First-principles data

pyrite-type ruthenia, bromine dopant on an oxygen site, 1 in 16 / r2SCAN+rVV10 (remark: doubtful: it includes the strain energy of another functional's geometry) / substitution energy E_sub: 4.8 eV
hexagonal gadolinium sesquioxide (space group P3̄m1), scandium dopant on a gadolinium site, 1 in 12 / DFT (r2SCAN) / theoretical widest band gap in the vicinity of the Fermi level: 4.103 eV / theoretical energy gap between occupied and unoccupied states: 4.103 eV [experimental value: undoped Gd2O3 (Ia-3): band gap = 5.5 eV]
NbTaO₅ (space group P2/m), neutral interstitial niobium, 28-atom cell, from the pure elements / PET-OMat-S (machine-learned potential) / ΔEf: 0.7 eV
IrPt3 (space group Pm-3m) / DFT (r2SCAN) / volume: 15 Å^3/atom
ordered AuBr₀.₅I₀.₅ (space group P4₂cm), 2D form, 2 layers / r2SCAN+D3(BJ) (remark: doubtful) / CBM depth below vacuum: 3.0 eV
Ti4Nb2CN5 (space group C2/m) / PET-OMAD-S (machine-learned potential) / isotropic shear modulus μ (Hill approximation): 155.7 GPa / polycrystalline Young's modulus (Hill): 389.3 GPa / Voigt-Reuss-Hill Poisson ratio ν_VRH: 0.251 / vL (polycrystal): 8.504 km s⁻¹ / vt (polycrystal): 4.905 km s⁻¹ / Debye temperature ΘD from the average sound velocity: 757.0 K
Li2PdBr6 (space group P-31m), neutral H interstitial, 27-atom cell / HSE06+D3(BJ) (remark: doubtful) / theoretical widest band gap in the vicinity of the Fermi level: 0.995 eV
MgCdZn6S8 (space group P-42m), Bi substituting for Zn (site 1 of 3), 1 in 12 / DD-RSH-CAM (remark: doubtful: the run may have ended in a false, metastable or unconverged electronic or spin state) / theoretical widest band gap in the vicinity of the Fermi level: 2.074 eV / theoretical energy gap between occupied and unoccupied states: 0.000 eV
rock-salt BaO (space group Fm-3m) / DFT (r2SCAN) / unit-cell edge length a: 5.542 angstrom [experimental value: a = 5.54 Å (NaCl type)]
Al₆CoGe₂(101̄0) surface (space group P6̄2m), 17.2 Å film / SOGGA (remark: doubtful: it includes the strain energy of another functional's geometry) / surface energy: 1.0 J/m2
V2Al3 (space group P4132) / DFT (PBEsol) (remark: without LO-TO splitting) / highest phonon wavenumber at q = 0 (without LO–TO splitting): 373 cm-1
PdScP(001) surface (space group Pnma), 7.4 Å film / MACE-MPA-0 (machine-learned potential) / surface energy: 1.6 J/m2
Si8C7Ge (space group Pmm2), N substituting for C (site 2 of 5), 1 in 14 / r2SCAN+D3(BJ)-ATM / mean density of states in a window of roughly ±0.4 eV centred on EF: 0.097 states/eV per atom
MnKSbI₆ (space group P312), neutral interstitial potassium, 27-atom cell, from the pure elements / SevenNet-0 (machine-learned potential) / ΔEf: -2.1 eV
InPt₂Sc₂ (space group P4/mbm) / DFT (PBEsol) / formation enthalpy: -1.0 eV per atom
W₃NbS₇Se (space group Cm) / rVV10 / mean density of states in a window of roughly ±0.4 eV centred on EF: 0.309 states/eV per atom